DFT results

According to rev-vdW-DF2, CH3Cl adsorbed on Rh(100) has a minimum adsorbate–surface Cl–Rh distance of 2.43 Å, a r$_{max}$(C–H), adsorbate-internal bonds of 1.10 Å and an intra-adsorbate C–Cl bond length of 1.82 Å.